Ca12MgCu5 (space group Immm)
functional: r²SCAN
electrons per atom (filled shells, Cu 3d): 9.9
band centre from the Fermi level (filled shells, Cu 3d): -2.97 eV